Computed values

gold tantalum oxide (AuTaO3) (space group No. 10) | r2SCAN+rVV10 | ρ_calc 9.92 g/cc | E_coh per atom 6.20 eV/atom
TlLa2Mo2O8(AsO4) (space group No. 15) | r2SCAN | ρ_calc 5.92 g/cc | energy relative to the most stable decomposition products 31 meV atom⁻¹ | E_coh per atom 5.70 eV/atom
Ge2TeSe (space group No. 160) | r2SCAN+rVV10 | ρ_calc 5.84 g/cc | energy relative to the most stable decomposition products 53 meV atom⁻¹ | E_coh per atom 3.43 eV/atom
rubidium thallium copper oxide (RbTlCu2O2) (space group No. 115) | r2SCAN+U | ρ_calc 6.08 g/cc | energy relative to the most stable decomposition products 18 meV atom⁻¹
Ti5Pt5GaGe2Si2 (space group No. 119) | r2SCAN | ρ_calc 9.51 g/cc | E_coh per atom 5.74 eV/atom | DOS at EF 0.468 per eV per atom
Y-Au-Ga compound YAuGa6 (space group No. 123) | r2SCAN | ρ_calc 7.65 g/cc | energy relative to the most stable decomposition products 48 meV atom⁻¹ | E_coh per atom 3.41 eV/atom | DOS at EF 0.19 per eV per atom
indium niobium sulfide (InNb3S6) (space group No. 189) | r2SCAN | ρ_calc 4.68 g/cc | energy relative to the most stable decomposition products 12 meV atom⁻¹ | E_coh per atom 5.13 eV/atom | DOS at EF 0.39 per eV per atom
Co3GeSi5 (space group P3m1) | r2SCAN | ρ_calc 5.61 g/cc | energy relative to the most stable decomposition products 56 meV atom⁻¹ | E_coh per atom 4.90 eV/atom | DOS at EF 0.32 per eV per atom
palladium oxide (PdO2) (space group No. 205) | r2SCAN+rVV10 | ρ_calc 7.93 g/cc | energy relative to the most stable decomposition products 56 meV atom⁻¹ | E_coh per atom 3.83 eV/atom; vs observed: PdO2 (rutile, P42/mnm): density 7.44 g/cm³ (powder, pycnometric)
Sb2Se3 (space group No. 12), treated as non-magnetic | r2SCAN+rVV10 | ρ_calc 5.75 g/cc | E_coh per atom 3.01 eV/atom; vs observed: Sb2Se3 (Pnma): cohesive energy 2.82 eV per atom (heats of formation); Sb2Se3 (orthorhombic, Pnma): density 5.84 g/cm³
MAX-phase Hf2SnN | r2SCAN | ρ_calc 12.24 g/cc | energy relative to the most stable decomposition products 65 meV atom⁻¹ | E_coh per atom 6.28 eV/atom | DOS at EF 0.37 per eV per atom
Zn2AuInSn2Te8 (space group No. 16) | r2SCAN+rVV10 | ρ_calc 6.17 g/cc | energy relative to the most stable decomposition products 48 meV atom⁻¹ | E_coh per atom 2.91 eV/atom
Fe2NiPt (space group P4/mmm) | r2SCAN | ρ_calc 12.06 g/cc | energy relative to the most stable decomposition products -13 meV atom⁻¹ | E_coh per atom 5.15 eV/atom | DOS at EF 0.63 per eV per atom
yttrium manganese hydride (YMn2H6) (space group No. 216) | r2SCAN | ρ_calc 4.63 g/cc | E_coh per atom 3.11 eV/atom
lead tantalum oxide (PbTa2O6) (space group No. 62) | r2SCAN | ρ_calc 9.15 g/cc | energy relative to the most stable decomposition products 0 meV atom⁻¹ | E_coh per atom 6.74 eV/atom
LiCo(PO4)F (space group No. 2) | r2SCAN+U | ρ_calc 3.50 g/cc | energy relative to the most stable decomposition products 18 meV atom⁻¹
Cu2NiSiO4 (space group No. 10) | r2SCAN+U | ρ_calc 5.73 g/cc | energy relative to the most stable decomposition products 62 meV atom⁻¹
calcium rhodium oxide (CaRh2O4) (space group No. 91) | r2SCAN | ρ_calc 6.04 g/cc | energy relative to the most stable decomposition products 71 meV atom⁻¹ | E_coh per atom 5.05 eV/atom
Hf-Co-Ir-Bi compound Hf3CoIr2Bi3 (space group No. 44) | r2SCAN | ρ_calc 13.97 g/cc | E_coh per atom 5.55 eV/atom
HfZr2N4 (space group Imma) | r2SCAN | ρ_calc 7.34 g/cc | energy relative to the most stable decomposition products 34 meV atom⁻¹ | E_coh per atom 7.07 eV/atom
silver indium selenide (AgInSe2) (space group No. 166) | r2SCAN+rVV10 | ρ_calc 7.13 g/cc | E_coh per atom 3.28 eV/atom | DOS at EF 0.166 per eV per atom; vs observed: AgInSe2 (I-42d): cohesive energy 3.122 eV per atom (mass spectrometry); AgInSe2 (chalcopyrite, I-42d): density 5.81 g/cm³ (X-ray)
ZnMn2WN4 (space group Pmn21) | r2SCAN | ρ_calc 6.87 g/cc | energy relative to the most stable decomposition products -1 meV atom⁻¹ | E_coh per atom 4.93 eV/atom
Mg11Zn(NO3)2(OH)14F8 (space group No. 1) | r2SCAN+rVV10 | ρ_calc 2.58 g/cc | energy relative to the most stable decomposition products 15 meV atom⁻¹ | E_coh per atom 4.41 eV/atom
CaP2N4 (space group No. 4) | r2SCAN | ρ_calc 3.27 g/cc | energy relative to the most stable decomposition products -164 meV atom⁻¹ | E_coh per atom 5.04 eV/atom